Rh2CoSn (I4/mmm) | r²SCAN | ε_2 at 3 eV excluding the intraband (Drude) term 19 | ε_2 at 5 eV excluding the intraband (Drude) term 7.0
VAlB4 (Immm) | r²SCAN | ε_2 at 3 eV excluding the intraband (Drude) term 12 | ε_2 at 5 eV excluding the intraband (Drude) term 11
HfZrMnCo (F-43m) | r²SCAN | ε_2 at 0.5 eV excluding the intraband (Drude) term 46 | ε_2 at 0.75 eV excluding the intraband (Drude) term 40 | ε_2 at 1 eV excluding the intraband (Drude) term 41 | ε_2 at 1.25 eV excluding the intraband (Drude) term 38 | ε_2 at 1.5 eV excluding the intraband (Drude) term 30 | ε_2 at 2 eV excluding the intraband (Drude) term 20
ScHf3Ge4 (Pm) | r²SCAN | ε_2 at 3 eV excluding the intraband (Drude) term 15 | ε_2 at 5 eV excluding the intraband (Drude) term 12
Ba3BiTe2O9 (P-3m1) | r²SCAN | ε_2 at 3 eV excluding the intraband (Drude) term 3.1 | ε_2 at 5 eV excluding the intraband (Drude) term 3.7
Ca2Sc2Bi2S (I4/mmm) | r2SCAN+rVV10 | ε_2 at 0.5 eV excluding the intraband (Drude) term 24 | ε_2 at 0.75 eV excluding the intraband (Drude) term 11 | ε_2 at 1 eV excluding the intraband (Drude) term 6.1 | ε_2 at 1.25 eV excluding the intraband (Drude) term 4.7 | ε_2 at 1.5 eV excluding the intraband (Drude) term 4.7 | ε_2 at 2 eV excluding the intraband (Drude) term 8.8
La2RhIrSn4 (Amm2) | r²SCAN | ε_2 at 3 eV excluding the intraband (Drude) term 11 | ε_2 at 5 eV excluding the intraband (Drude) term 9.6
MnRu2Ir5 (I4/mmm) | r²SCAN | ε_2 at 0.5 eV excluding the intraband (Drude) term 214 | ε_2 at 0.75 eV excluding the intraband (Drude) term 135 | ε_2 at 1 eV excluding the intraband (Drude) term 93 | ε_2 at 1.25 eV excluding the intraband (Drude) term 65 | ε_2 at 1.5 eV excluding the intraband (Drude) term 51 | ε_2 at 2 eV excluding the intraband (Drude) term 42
Y3Mg3PdCuZn (P-6) | r²SCAN | ε_2 at 0.5 eV excluding the intraband (Drude) term 89 | ε_2 at 0.75 eV excluding the intraband (Drude) term 49 | ε_2 at 1 eV excluding the intraband (Drude) term 30 | ε_2 at 1.25 eV excluding the intraband (Drude) term 24 | ε_2 at 1.5 eV excluding the intraband (Drude) term 22 | ε_2 at 2 eV excluding the intraband (Drude) term 18
SrNiZn2 (Cmcm) | r²SCAN | ε_2 at 3 eV excluding the intraband (Drude) term 7.4 | ε_2 at 5 eV excluding the intraband (Drude) term 3.5
CaMgGa4 (Immm) | r²SCAN | ε_2 at 3 eV excluding the intraband (Drude) term 20 | ε_2 at 5 eV excluding the intraband (Drude) term 4.4
Zr2Ta3Ru (P63/mmc) | r²SCAN | ε_2 at 0.5 eV excluding the intraband (Drude) term 67 | ε_2 at 0.75 eV excluding the intraband (Drude) term 55 | ε_2 at 1 eV excluding the intraband (Drude) term 52 | ε_2 at 1.25 eV excluding the intraband (Drude) term 47 | ε_2 at 1.5 eV excluding the intraband (Drude) term 39 | ε_2 at 2 eV excluding the intraband (Drude) term 29
V4GaC2As (P-6m2) | r²SCAN | ε_2 at 0.5 eV excluding the intraband (Drude) term 59 | ε_2 at 0.75 eV excluding the intraband (Drude) term 47 | ε_2 at 1 eV excluding the intraband (Drude) term 32 | ε_2 at 1.25 eV excluding the intraband (Drude) term 31 | ε_2 at 1.5 eV excluding the intraband (Drude) term 33 | ε_2 at 2 eV excluding the intraband (Drude) term 20
VS (P-6m2) | r²SCAN | ε_2 at 3 eV excluding the intraband (Drude) term 18 | ε_2 at 5 eV excluding the intraband (Drude) term 7.7
SrCu2Sn2 (I4/mmm) | r²SCAN | ε_2 at 3 eV excluding the intraband (Drude) term 12 | ε_2 at 5 eV excluding the intraband (Drude) term 6.3
Ca2YAgAu2In3 (Amm2) | r²SCAN | ε_2 at 0.5 eV excluding the intraband (Drude) term 28 | ε_2 at 0.75 eV excluding the intraband (Drude) term 24 | ε_2 at 1 eV excluding the intraband (Drude) term 51 | ε_2 at 1.25 eV excluding the intraband (Drude) term 35 | ε_2 at 1.5 eV excluding the intraband (Drude) term 26 | ε_2 at 2 eV excluding the intraband (Drude) term 17